Within DFT-PBEsol, monoclinic NiPd2PtSi4 [Pm] (+2% biaxial strain in the (001) plane) is found to have a theoretical energy gap of 0.00 eV.
Within DFT (LDA), trigonal ReHfS2Se2 [P3m1] is found to have a theoretical energy gap of 0.00 eV.